Q: What does r2SCAN give for Gd(OH)3 (space group P63/m, #176)?
A: The electron effective mass is 0.62 mₑ.

Task: estimate the r2SCAN+rVV10 result for RbLiU2Se5 (space group I4/mcm, #140).
Answer: electron effective mass 3.80 mₑ

Q: What does r2SCAN give for Ba(ClO4)2 (space group Fddd, #70)?
A: The electron effective mass is 0.69 mₑ.

Q: What does r2SCAN+rVV10 give for C12H13N5O2 (space group P-1)?
A: The electron effective mass is 5.30 mₑ.

Q: What does r2SCAN give for Li3CeS3 (space group R-3, #148)?
A: The electron effective mass is 45.00 mₑ.

Task: estimate the r2SCAN result for SrCaOTe (space group P4/nmm, #129).
Answer: electron effective mass 0.35 mₑ

Q: What does r2SCAN+U+rVV10 give for Sn2MoF8 (space group P-1, #2)?
A: The electron effective mass is 7.60 mₑ.

Q: What does r2SCAN+rVV10 give for Na2YCl5 (space group Cmcm, #63)?
A: The electron effective mass is 2.30 mₑ.

Q: What does r2SCAN give for KSb(SO4)2 (space group P21/c, #14)?
A: The electron effective mass is 4.30 mₑ.

Task: estimate the r2SCAN result for Cs2KAsO4 (space group P21/m, #11).
Answer: electron effective mass 0.44 mₑ

Q: What does r2SCAN+U give for Sr2FeNbO6 (space group P21/c, #14)?
A: The electron effective mass is 2.80 mₑ.

Q: What does r2SCAN+rVV10 give for TlCdRhCl6 (space group P312)?
A: The electron effective mass is 1.50 mₑ.

Task: estimate the r2SCAN result for Mg3Te4O11 (space group P-1, #2).
Answer: electron effective mass 1.10 mₑ

Task: estimate the r2SCAN result for Pa2PuO7 (space group R-3m, #166).
Answer: electron effective mass 7.00 mₑ

Q: What does r2SCAN give for TlH5P2O8 (space group C2/c)?
A: The electron effective mass is 1.20 mₑ.

Task: estimate the r2SCAN+rVV10 result for Th(SO4)(TeO3) (space group P21/c, #14).
Answer: electron effective mass 6.40 mₑ

Q: What does r2SCAN give for Sr3HgPtO6 (space group R-3c, #167)?
A: The electron effective mass is 0.50 mₑ.

Task: estimate the r2SCAN result for MnSiN2 (space group Pna21, #33).
Answer: electron effective mass 3.40 mₑ

Q: What does r2SCAN+rVV10 give for LiAg3Br4 (space group I-42m, #121)?
A: The electron effective mass is 0.31 mₑ.

Q: What does r2SCAN+U+rVV10 give for CrBrCl2 (space group C2/m)?
A: The electron effective mass is 2.70 mₑ.

Q: What does r2SCAN+rVV10 give for RbYHgTe3 (space group Cmcm, #63)?
A: The electron effective mass is 0.30 mₑ.

Task: estimate the r2SCAN+rVV10 result for CsCu2SbCl6 (space group R-3).
Answer: electron effective mass 0.88 mₑ

Q: What does r2SCAN give for Gd2VO4(PO4) (space group I-4m2, #119)?
A: The electron effective mass is 2.00 mₑ.

Q: What does r2SCAN give for Cs3SbF8 (space group P63mc, #186)?
A: The electron effective mass is 1.20 mₑ.